First-principles data

Q: What does r2SCAN give for a (1 0 0) slab of Pd₄AuIn [C2/m, no. 12] (16.8 Å thick layer)?
A: The specific surface energy is 1.57 J/m².

Task: estimate the r2SCAN result for a (0 0 1) slab of In₃Se₂S₂ [C2/m, no. 12] (19.9 Å thick layer).
Answer: specific surface energy 0.26 J/m²

Task: estimate the PBEsol result for a (112̄0) slab of CsTiO₆I [P312, no. 149] (5.2 Å thick layer).
Answer: specific surface energy 0.51 J/m²

Task: estimate the r2SCAN result for a (1 1 0) slab of VPdAu [I4mm, no. 107] (5.8 Å thick layer).
Answer: specific surface energy 1.68 J/m²

Task: estimate the r2SCAN result for a (0001) slab of Ti₂VMo₂ [R3̄m, no. 166] (13.5 Å thick layer).
Answer: specific surface energy 2.48 J/m²

Q: What does HSE06 give for a (0 0 1) slab of Pd₄Te [P4̄2₁c, no. 114] (11.5 Å thick layer) (remark: doubtful: it includes the strain energy of another functional's geometry)?
A: The specific surface energy is 1.19 J/m².

Q: What does r2SCAN give for a (1 1 0) slab of Ca₂AuGa [P4/mmm, no. 123] (5.0 Å thick layer)?
A: The specific surface energy is 0.67 J/m².

Task: estimate the SG4 result for a (1 1 0) slab of Hf₂TaAu [P4/mmm, no. 123] (4.7 Å thick layer) (remark: doubtful: it includes the strain energy of another functional's geometry).
Answer: specific surface energy 2.04 J/m²

Task: estimate the r2SCAN+SOC result for the (110) surface of Rh2AgSi [P4/mmm] (4.0 Å film) (remark: doubtful: it includes the strain energy of another functional's geometry).
Answer: specific surface energy 1.69 J/m²

Task: estimate the PET-MAD-S 1.6 (machine-learned potential) result for the (010) surface of IrPdSi2 [Pmc21] (12.1 Å film).
Answer: specific surface energy 2.13 J/m²

Q: What does HSE06 give for the (010) surface of Co6Al5Ge [Cmmm] (6.0 Å film) (remark: doubtful: it includes the strain energy of another functional's geometry)?
A: The specific surface energy is 1.99 J/m².

Task: estimate the r2SCAN result for a (0 1 0) slab of InAl₂P₃ [Cc, no. 9] (5.9 Å thick layer).
Answer: specific surface energy 0.95 J/m²

Q: What does optB88-vdW give for a (0 1 0) slab of α-WP₂ (7.9 Å thick layer) (remark: doubtful: it includes the strain energy of another functional's geometry)?
A: The specific surface energy is 1.96 J/m².

Task: estimate the r2SCAN result for a (1 0 1) slab of RhPd₄Zn₅ [P4/mmm, no. 123] (5.9 Å thick layer).
Answer: specific surface energy 1.81 J/m²

Task: estimate the optB86b-vdW result for a (101̄1) slab of V₄W [R3̄m, no. 166] (10.6 Å thick layer) (remark: doubtful: it includes the strain energy of another functional's geometry).
Answer: specific surface energy 3.11 J/m²

Q: What does r2SCAN+rVV10 give for a (101̄0) slab of Y₂Ni₃Cu [P6₃/mmc, no. 194] (13.2 Å thick layer)?
A: The specific surface energy is 1.64 J/m².